DFT results

## S6Sn5 (C2/m, #12)
DFT-HSE06 results
calculated band gap: 0.00 eV

## Al6AsNP4 (P3m1, #156)
sX-LDA results
calculated band gap: 0.55 eV

## HfO8Ta2V (C222, #21), pressure: 3 GPa
DFT-HSE06 results
calculated band gap: 0.00 eV

## Fe6Mn (C2/m, #12), under uniaxial strain of +2% in the [010] direction
DFT-HSE06 results
remark: not the ground state; doubtful: it relaxed to a cell whose proportions differ from the given one's by over 8%
calculated band gap: 0.00 eV

## GeSe4Sn3 (R3m, #160), under uniaxial strain of +0.5% in the [0001] direction
WC results
remark: doubtful: the gap is so narrow that the bands may be crossed or inverted
calculated band gap: 0.10 eV

## CoSbTe (Pmn2_1, #31), at the lattice parameters of IrSbTe
DFT-HSE06 results
calculated band gap: 0.00 eV

## Ge2Te5 (C2/m, #12)
B3LYP results
calculated band gap: 1.10 eV

## Al5GaIn2N8 (Cm, #8)
DFT-HSE06 results
calculated band gap: 3.13 eV

## AgCa2CeS4 (P2/m, #10)
DFT-HSE06 results
remark: doubtful
calculated band gap: 1.46 eV

## AuCuS (Cmcm)
DFT-HSE06 results
calculated band gap: 0.74 eV

## wurtzite magnesium telluride, uniaxial ε_[11-20] = -4.5%, ε⊥ = 0
MS0 results
calculated band gap: 3.30 eV
experiment: unstrained MgTe (β, wurtzite, P63mc): band gap = 3.49 eV (direct)

## Ga2AlN2P (P3m1), at 5 GPa
DFT-PBEsol results
calculated band gap: 0.00 eV

## Sb2Sc2Se3Te3 (R3m, #160)
r2SCANh results
calculated band gap: 0.98 eV

## F5PbSb (Cc, #9)
DFT-HSE06 results
calculated band gap: 5.59 eV

## SnSb2Se2Te2 (Imm2)
DFT-HSE06 results
calculated band gap: 0.00 eV

## Mn5V3 (Cmmm, #65), at the lattice parameters of Mo5V3
DFT-r2SCAN results
remark: doubtful
calculated band gap: 0.00 eV

## Ag5Si (Amm2), +1% uniaxial strain along [100]
DFT-PBEsol results
calculated band gap: 0.00 eV

## Mg2Hg4SSe5 (P3m1), -2% biaxial strain in the (0001) plane
ωB97X results
calculated band gap: 4.48 eV

## Cu4GeSnTe6 (Cm, #8), uniaxial ε_[010] = +1%, ε⊥ = 0
BEEF-vdW results
calculated band gap: 0.00 eV

## Ba2GeSe4 (P2_1/m, #11), +3% (100) biaxial strain, out-of-plane dimension fixed
DFT-HSE06 results
calculated band gap: 2.52 eV

## cubic perovskite CaNbO3 (Pm-3m, #221)
SCAN+rVV10 results
calculated band gap: 0.00 eV

## Fe5Pd2Pt2 (C2/m, #12)
PBEsol+DMFT results
calculated band gap: 0.00 eV

## Ge2N2O (Cmc21), -1.5% uniaxial strain along [100]
DFT-PBEsol results
calculated band gap: 2.73 eV

## Ge2Te3 (P-31m, #162), under uniaxial strain of +0.5% in the [0001] direction
TASK results
calculated band gap: 0.00 eV

## sulfur (S) (P2_1/c, #14), +2% (010) biaxial strain, out-of-plane dimension fixed
HSE06+D3(BJ) results
calculated band gap: 3.38 eV
experiment: unstrained S (Fddd): band gap = 2.65 eV (298 K)

## AgNCO (P21/m)
DD-PBE0 results
calculated band gap: 5.41 eV

## tin selenide (SnSe) (P6_3/mmc, #194), at the lattice parameters of SnS
DFT-HSE06 results
calculated band gap: 0.00 eV
experiment: unstrained SnSe (orthorhombic, Pnma): band gap = 0.9 eV

## C2CaCoFe (I-4m2, #119)
r2SCAN+rVV10 results
calculated band gap: 0.00 eV

## B3Nb2Zr2 (C2/m, #12)
HISS results
calculated band gap: 0.00 eV

## K4WO5 (I4), +2% biaxial strain in the (110) plane, other dimensions held
DFT (LDA) results
calculated band gap: 2.79 eV

## AsB4NP2 (P3m1, #156), pressure: 5 GPa
DFT-HSE06 results
calculated band gap: 0.65 eV

## FeP4Ru (P2/m, #10)
WC results
calculated band gap: 0.24 eV